Simulation summary

Compound & System & Theory & Remark & Result \\
\hline
EtSH adsorbed on chlorinated monoclinic HfO2(-111), with 2.3 terminal Cl and 6.9 bridging Cl per nm² & molecular adsorption, coverage 0.76 nm⁻² & ωB97M-V//r2SCAN+rVV10 & not checked against measurements & energy of adsorption, negative when adsorption is favorable -0.46 eV \\
H$_{2}$ adsorbed on Mo(110) with a precoverage of 2.7 CH$_{2}$CHCH$_{2}$ nm⁻² & supercell area of 1.12 nm² & optB88-vdW//rev-vdW-DF2 & the same calculation in rev-vdW-DF2 missed its lab check on clean surfaces & E$_{ad}$ (negative = bound) -0.35 eV \\
MoOCl$_{4}$ adsorption complex on an amorphous SiO$_{2}$ surface carrying Si-CH$_{3}$ groups (4.1 groups/nm²) & molecular adsorption, coverage 0.69 nm⁻² & ωB97M-V//r2SCAN+rVV10 & not checked against measurements; one small patch, and a learned potential made the glass & energy of adsorption, negative when adsorption is favorable -0.59 eV \\
acetic acid adsorbed on bare β-Si3N4(0001) & molecular adsorption, coverage 0.67 nm⁻² & ωB97M-V//r2SCAN+rVV10 & not checked against measurements; the surface is metastable, as it has a lower form; at best metastable, as a reacted form is lower in r2SCAN+rVV10 & energy of adsorption, negative when adsorption is favorable -2.93 eV \\
adsorbed F atom on Si(100)-2×1 with each dimer capped by one OH and one H and all OH groups along one side of the row & adsorbate loading of 0.85 per nm² & RPBE-D3//r2SCAN+rVV10 & not checked against measurements; a bond of the surface opens & energy of adsorption, negative when adsorption is favorable -3.78 eV; adsorption energy with respect to 1/2 F$_{2}$(g) -2.80 eV \\
Ta(NtBu)(NEt2)3 adsorbed on amorphous Al2O3 with 7.2 OH per nm² & molecular adsorption, coverage 0.45 nm⁻² & r2SCAN+rVV10 & not checked against measurements; one small patch, and a learned potential made the glass; the surface is metastable, as it has a lower form; at best metastable, as a reacted form is lower in r2SCAN+rVV10 & energy of adsorption, negative when adsorption is favorable -1.50 eV \\
Ti(OiPr)4 adsorbed on bare monoclinic ZrO2(-111) & molecular adsorption, coverage 0.56 nm⁻² & HSE06-D3//r2SCAN+rVV10 & not checked against measurements; at best metastable, as a reacted form is lower in r2SCAN+rVV10 & energy of adsorption, negative when adsorption is favorable -4.03 eV \\
CF$_{4}$ on a (2×2)-O overlayer at hcp hollows on Ru(0001), θ_O = 1/4 ML & molecular adsorption, coverage 0.99 nm⁻² & r2SCAN+rVV10 & not checked against measurements & energy of adsorption, negative when adsorption is favorable -0.32 eV \\